Calculated properties

Formula  System  Functional  Remark  Hirshfeld charge on the NH group [e]  Lowest Hirshfeld spin population on one CH3 group  Highest Hirshfeld spin population on one CH3 group  Lowest Hirshfeld spin population on one CH group  Highest Hirshfeld spin population on one CH group  Lowest Hirshfeld spin population on one N atom that bears no H
gaseous Htriaz⁻  doublet, anion of: 1,3-diisopropyltriazene  ωB97X-D3(BJ)  more diffuse functions might bind the anion more; the ion is at best metastable  -0.12  0.01  0.03  0.02  0.05  0.37